As measured, MnGaGe (P4/nmm) has an ordered moment of 1.66 μB (Cu2Sb type, for Mn, M(I) site). With BEEF-vdW, we obtain for MnGaGe [P4/nmm] a mean density of states in a window of roughly ±0.4 eV centred on E_F of 0.547 states/eV per atom, a spin polarization around the Fermi energy of 8.23 % and a highest spin moment of any atom of 2.428 Bohr magnetons.
With HSE06+D3(BJ), we obtain for a neutral Te vacancy (site 3 of 3) in Hf2TiSe3Te3 [P3m1] (36-atom cell) a mean density of states in a window of roughly ±0.4 eV centred on E_F of 0.169 states/eV per atom.
With DFT (r2SCAN), we obtain for In substituting for Bi in NiBiTe [P3m1] (1 in 9) a mean density of states in a window of roughly ±0.4 eV centred on E_F of 0.431 states/eV per atom.
With hybrid DFT (HSE06), we obtain for La at the Sr position (La_Sr) in SrMg₂Pd [Cmcm] (sublattice concentration 1/8) a mean density of states in a window of roughly ±0.4 eV centred on E_F of 0.486 states/eV per atom.
Calculations on Ta₃W₂Mo [P4/mmm] with N12 yield a mean density of states in a window of roughly ±0.4 eV centred on E_F of 0.765 states/eV per atom.
Calculations on Ir at the Pt position (Ir_Pt) in PtAgF₄ [Fmmm] (sublattice concentration 1/4) with DFT-PBEsol (remark: doubtful) yield a mean density of states in a window of roughly ±0.4 eV centred on E_F of 0.827 states/eV per atom, a spin polarization around the Fermi energy of -37.78 %, a total spin magnetic moment of the cell of 4.907 Bohr magnetons and a highest spin moment of any atom of 1.259 Bohr magnetons.
With DFT (r2SCAN), we obtain for LaCr4Se8 [R-3m] a mean density of states in a window of roughly ±0.4 eV centred on E_F of 0.299 states/eV per atom, a spin polarization around the Fermi energy of 78.02 % and a highest spin moment of any atom of 3.071 Bohr magnetons.
With mBEEF, we obtain for a neutral Cr vacancy in CrAl7 [Fm-3m] (32-atom cell) a mean density of states in a window of roughly ±0.4 eV centred on E_F of 0.360 states/eV per atom, a spin polarization around the Fermi energy of 0.56 %, a total spin magnetic moment of the cell of 10.9 Bohr magnetons and a highest spin moment of any atom of 3.432 Bohr magnetons.